Calculated properties

r²SCAN predicts that (Zn, W) co-doped monoclinic ZrO2 (P21/c) with 6.25% Zn and 6.25% W on the cation sites (σ = 0, single SQS configuration, Zr28Zn2W2O64) (remark: not checked against measurements) has a tr(ε∞)/3 of 4.96.
ωB97M-V//ωB97X-D3(BJ) gives the gas-phase dissociation NbCl5(C2H4)⁺ (rearranged) → NbCl5 + C2H4⁺ (remark: not checked against measurements) an energy change on dissociation at 0 K of 1.26 eV.
ωB97M-V//ωB97X-D3(BJ) predicts that the gas-phase dissociation YH(OiPr)2⁻ → YH(OiPr) + OiPr⁻ (remark: not checked against measurements) has an energy change on dissociation at 0 K of 3.77 eV.
HSE06 on r²SCAN+rVV10 geometries gives wurtzite-type GaN with lithium substituted on 16.7% and niobium on 16.7% of the cation sites (σ = 0, single SQS configuration, Ga32Li8Nb8N48) (remark: this method missed its lab check) a calculated band gap Eg (counting any defect levels) of 1.00 eV.
harmonic transition-state theory on rev-vdW-DF2 gives the step SiH2Cl2* → SiHCl2* + H* on Cl-precovered CsCl-type RuSi(110) (Ru/Si termination, 7.2 Cl nm⁻²) (supercell area of 0.97 nm²) (remark: this method missed its lab check on clean surfaces' barriers; the layer rearranges into a higher form than its reference, and a lower one may exist; an adsorbed state may be short-lived; the surface itself rearranges) a log10 of the backward rate constant in site⁻¹ s⁻¹ at 300 °C and unit coverages of 10.2.
HSE gives the Zn-Ti pair (Zn_Al–Ti_Al) in w-aluminum nitride (charge +1, spin 1/2, about Cs symmetry, nucleus: Zn with 4 N at 1.95 to 2.21 Å, part of the defect, 2.21 Å from the atom with the most spin) a quadrupole coupling constant of ⁶⁷Zn of 48.6 MHz, an asymmetry of the EFG tensor of 0.32, a Voronoi spin population of the atom of 0.048 electrons, a s-orbital spin population in the atom's PAW sphere of -0.013 electrons, a spin-up minus spin-down p occupation in the atom's PAW sphere of 0.020 electrons and a d-projected spin magnetization within the atom's PAW sphere of 0.043 electrons.
DD-r²SCAN gives the Mg-In pair (Mg_Hf–In_Hf) in monoclinic hafnium oxide (most stable configuration of each charge state) (remark: the pair may not be bound; its two charges lie on unlike sites or axes; not checked against measurements) a (1−/3−) defect level above the top of the valence band of 2.12 eV, a rate of change with pressure of ET − EV for the (-1/-3) level of 14 meV/GPa and a shift per unit pressure of the (-1/-3) trap depth measured from the conduction band edge, EC − ET of -6 meV/GPa.
r²SCAN predicts that Be on Y's site next to a vacancy of Y in cubic Y2O3 (Ia-3) (in the lowest form on its migration path) (remark: the pair may not be bound; a rival form or path lies close; an unsure charge correction; not checked against measurements) has a relaxation volume ΔV_rel of the -4 charge state, Fermi energy at the valence band edge of 9.2 Å3 and a relaxation volume of the defect with charge -4, electron chemical potential at the CBM of -8.2 Å3.
r²SCAN gives an O atom (bonded to 3 In and 1 Zn; to 4 In without the defect; 3.21 Å from the defect) at interstitial H (charge +1; as a hydroxyl; nearest metals In at 2.7 Å, Zn at 2.7 Å, In at 2.8 Å, In at 2.9 Å and In at 3.2 Å) in amorphous In-Zn-O with In:Zn = 5:1 (remark: not checked against measurements; a learned potential made the glass; includes a lasting rearrangement of the glass; without the cell's charged background, about 0.2 eV higher per unit of positive charge; with the core hole its sign may differ) an initial-state O 1s core-level shift (CLS) from the mean O binding energy in the defect-free film of -0.56 eV and an O 1s binding energy shift in the initial-state approximation, relative to the same atom without the defect of -0.36 eV.
r²SCAN with HSE06 band edges predicts that Be incorporated on the Zr sublattice in zircon (ZrSiO4) (atoms exchanged with reservoirs of the pure elements) (remark: not checked against measurements) has an E_form (EF at midgap) of 7.21 eV and an energetically most favorable charge state, Fermi level halfway between VBM and CBM of -2 e.
HSE predicts that the H-C pair (H_i–C_B) in hexagonal boron nitride (at the measured lattice, charge +1, spin 1/2, about C3v symmetry, nucleus: H with 1 C at 1.20 Å, part of the defect and with the most spin) (remark: this charge is never the stable one) has a ¹H isotropic hyperfine coupling constant of 474 MHz, an electron–nuclear dipolar coupling A_dip of ¹H (A∥ = A_iso + 2A_dip) of 16.4 MHz, a Voronoi spin population of the atom of 0.174 electrons, a s-orbital spin population in the atom's PAW sphere of 0.121 electrons and a spin-up minus spin-down p occupation in the atom's PAW sphere of 0.007 electrons.
rev-vdW-DF2 on r²SCAN+rVV10 geometries gives single Cd atom on free-standing monolayer 1H-MoSe2 with one Se of the top layer substituted by O (remark: the same calculation in r2SCAN+rVV10 missed its lab check) an Eb at the lowest-energy site, relative to the free atom (positive = bound) of 0.35 eV, a saddle-point energy for permeation relative to the free atom of 4.91 eV, a ΔE at the most stable site, relative to an adatom on the defect-free sheet of -0.18 eV and an energy relative to an adatom on the pristine sheet at the transition state for passing through of 5.08 eV.
GGA-PBEsol gives perovskite BaZrO3 with 1 La for Ba and 1 Li for Ba in 8 formula units (lowest arrangement found, stress-free, space group Pm, pseudocubic axes a ≤ b ≤ c) (remark: not checked against measurements; the cell is polar, so this may be a frozen ferroelectric's response; includes local shifts around the defects) an ionic polarisation using formal charges of 7.8 μC cm⁻².
r²SCAN gives an In atom (bonded to 5 O and 1 H; to 5 O without the defect; 2.11 Å from the defect) at an O vacancy holding two H (charge 0; as two H on metals; the missing O was bonded to 3 In and 1 Ga; nearest metals Ga at 1.9 Å, In at 2.3 Å, In at 2.4 Å, In at 2.8 Å and Zn at 3.3 Å) in reduced-density amorphous InGaZnO4 (ρ = 5.53 g cm⁻³) (remark: such values missed their lab check, which had only other elements; a learned potential made the glass; includes a lasting rearrangement of the glass) a ¹¹⁵In C_Q of 272 MHz and an asymmetry ηQ of the quadrupole coupling tensor of 0.60.
r²SCAN+rVV10 predicts that interstitial Ni in monoclinic As2Se3 (P21/c) (remark: a lower state may be missing) has a number of unpaired electrons (q = +2) of 2, a number of unpaired electrons (q = +1) of 1, a number of unpaired electrons (q = 0) of 0.0, a number of unpaired electrons (q = -2) of 0.0, a local magnetic moment on the Ni atom in charge state +2, within its PAW sphere of 1.28 μ_B and a local magnetic moment on the Ni atom in charge state +1, within its PAW sphere of 0.77 μ_B.
r²SCAN on r²SCAN+rVV10 geometries predicts that a surface Al atom (bonded to 9 Al, and to C of the adsorbate; level with the adsorbate-free surface's top heavy atom) beside the adsorbed product of the step Ni(CO)4 → Ni(CO)3* + CO* on bare (111)-oriented aluminum surface (surface coverage 0.91 nm⁻²) (remark: the product may have lower forms) has a ground-state q_Bader(Al) of 0.57 e and an atoms-in-molecules (AIM) charge on Al with the core vacancy present and its charge counted of -0.77 e.